Calculated properties

formula, space group, theory, remark, result
BaLa2Au, P4mm, r²SCAN, -, "resistivity times mean free path, ρλ (in the basal plane) 15.84 10⁻¹⁶ Ω m²; resistivity times mean free path, ρλ (along c) 18.54 10⁻¹⁶ Ω m²"
Ga2Ge2O7, C2/m, r2SCAN+D3(BJ), -, lowest optical phonon at the zone centre (negative if imaginary) -74.62 cm⁻¹; mean electronic relative permittivity 3.559; long-wavelength refractive index (mean over directions) 1.887
Ga1 Pt1 Sc1 Ti1, P4mm, GGA-PBEsol, -, density of states within about 0.2 eV of the Fermi level 0.894 states/eV per atom; mean Fermi velocity 2.543 10⁵ m/s; shear modulus (Hill average) 60.36 GPa; Young's modulus (Hill average) 157.0 GPa; elastic constant C11 183.1 GPa; elastic constant C12 84.88 GPa
C3 Nb5 Ti1, P31m, SevenNet-0 (machine-learned potential), doubtful: the cell and its end members may not have kept one structure, energy of mixing from Nb2C and Ti2C in the P-3m1 structure -11.02 meV/atom
As2 Be1 Mg1 P2 Pb2, P1, SG4, -, elastic Debye temperature 243.4 K
Hf1 O4 Ti1, P2₁/m, GGA-PBEsol, -, lowest optical phonon at the zone centre (negative if imaginary) 62.07 cm⁻¹
Cd1 Na2 S2 Se2 Sn1, C2, DFT-LDA, -, hole mass (harmonic mean over directions) 0.528 m_e
Nb₂InC MAX phase, -, MS-PBEl, -, density of states within about 0.2 eV of the Fermi level 0.428 states/eV per atom